At the PBEsol on r²SCAN geometries level, Os diffusion by exchange with a vacancy in Pd2 Si1 in P6̄2m, no. 189 (Pd-site substitutional–vacancy pair, vacancy also on the Pd site) (remark: not checked against measurements; activation energies built on it missed their lab check) shows an activation energy for migration in the [001] direction of 1.60 eV, an upper limit on the migration energy for diffusion in all three dimensions of 2.08 eV and a highest saddle-point energy for solute jumps, relative to the most stable solute–vacancy pair of 1.60 eV.

According to PBEsol, diffusion of the pair of substitutional Cl and a vacancy on Al sites along the coincidence interface of Al3Sc(111) with Ru(0001) (surface cell ratio 3:13, misorientation 16.1°, Ru strain ε1 = 2.7%, ε2 = 2.7%) (remark: the same calculation in r2SCAN missed its lab check; an idealized interface) has an energy barrier to migration along [101̄] of 1.88 eV, an energy barrier to migration along [1̄21̄] of 1.88 eV, a lowest-direction migration energy relative to bulk of 0.37 eV and a migration barrier in the easiest direction minus the bulk's, plus the segregation energy of -0.58 eV.

According to r2SCAN, Ptᵢ diffusion in Al1 N1 Ti2 in P6₃/mmc, no. 194 (remark: not checked against measurements) has an E_m in the (001) plane of 0.29 eV and a highest saddle-point energy along the Pt diffusion path relative to bulk Pt of 0.43 eV.

According to r2SCAN, Pd diffusion by exchange with a vacancy in N1 Ta1 in P6̄m2, no. 187 (N-site substitutional–vacancy pair, vacancy also on the N site) (remark: not checked against measurements; activation energies built on it missed their lab check) has an E_m in the (001) plane of 4.07 eV, an upper limit on the migration energy for diffusion in all three dimensions of 4.70 eV and a highest saddle-point energy for solute jumps, relative to the most stable solute–vacancy pair of 1.01 eV.

At the RPBE level, diffusion of the interstitial H along the coincidence interface of tetragonal MoSi2(110) with Ti-terminated TiN(111) (lattices matched 4:9 by surface cells, in-plane rotation 0.1°, TiN lattice strained to fit by 0.9% and 0.6%) (remark: the same calculation in r2SCAN missed its lab check; an idealized interface) shows an energy barrier to migration along [1̄11] of 0.98 eV, an in-plane migration barrier perpendicular to [1̄11] of 0.98 eV, a lowest-direction migration energy relative to bulk of 0.62 eV and a migration barrier in the easiest direction minus the bulk's, plus the segregation energy of -0.60 eV.

At the optB86b-vdW on r²SCAN geometries level, In diffusion by exchange with a vacancy in C1 Nb1 in Fm3̄m, no. 225 (Nb-site substitutional–vacancy pair, vacancy also on the Nb site) (remark: not checked against measurements; an upper bound; activation energies built on it missed their lab check) shows a migration energy for three-dimensional diffusion of 3.78 eV and a highest saddle-point energy for solute jumps, relative to the most stable solute–vacancy pair of 1.47 eV.

At the PBEsol level, V_{Ti}-mediated Nb_{Ti} diffusion in hcp Ti (path: the lowest for long-range travel within one plane) shows an E_m of 0.38 eV.

According to PBEsol on r²SCAN geometries, Bi diffusion by exchange with a vacancy in B2 Ti1 in P6/mmm, no. 191 (Ti-site substitutional–vacancy pair, vacancy also on the Ti site) (remark: not checked against measurements; an upper bound; activation energies built on it missed their lab check) has an E_m in the (001) plane of 5.74 eV, an upper limit on the migration energy for diffusion in all three dimensions of 8.88 eV and a highest saddle-point energy for solute jumps, relative to the most stable solute–vacancy pair of 1.00 eV.

According to PBEsol on r²SCAN geometries, Sc migration by the vacancy mechanism in WSi2 in I4/mmm (on W's site, paired with a vacancy of W) (remark: not checked against measurements; an upper bound; activation energies built on it missed their lab check) has an E_m in the (001) plane of 6.74 eV, an upper limit on the migration energy for diffusion in all three dimensions of 9.82 eV and a highest saddle-point energy for solute jumps, relative to the most stable solute–vacancy pair of 3.95 eV.

According to optB86b-vdW on r²SCAN geometries, Ca diffusion by exchange with a vacancy in Al1 Ru1 in Pm3̄m, no. 221 (Ru-site substitutional–vacancy pair, vacancy also on the Ru site) (remark: not checked against measurements; an upper bound; activation energies built on it missed their lab check) has a migration energy for three-dimensional diffusion of 2.16 eV and a highest saddle-point energy for solute jumps, relative to the most stable solute–vacancy pair of 0.84 eV.

At the HSE06 level, Brᵢ diffusion in cubic BAs in F4̄3m, no. 216 (path: the lowest for long-range travel, charge -1) (remark: not checked against measurements) shows an E_m of 1.09 eV.

At the RPBE on r²SCAN geometries level, Sb diffusion by exchange with a vacancy in Rh1 Si1 in Pnma, no. 62 (substitutional on the Si site, paired with a Si vacancy, b < a < c setting) (remark: not checked against measurements; activation energies built on it missed their lab check) shows an activation energy for migration in the [010] direction of 1.43 eV, an upper limit on the migration energy for diffusion in all three dimensions of 2.70 eV and a highest saddle-point energy for solute jumps, relative to the most stable solute–vacancy pair of 1.43 eV.